Calculated properties

crystal	symmetry	functional	remark	result
LaTi3O6	P212121	r²SCAN+U	-	net spin moment 0.00 Bohr magnetons per atom
PdGaS3	P2/c	r²SCAN+rVV10	-	density ρ 4.40 g/cm³; ΔE vs. competing phases 46 meV/atom; E_coh 3.90 eV atom⁻¹
BeB4O8H2	P21	DFT-r2SCAN	-	computed VBM–CBM gap 7.74 eV
CuCoVO4	Cmcm	r²SCAN+U+rVV10	the magnetic order is undecided	net spin moment 0.43 Bohr magnetons per atom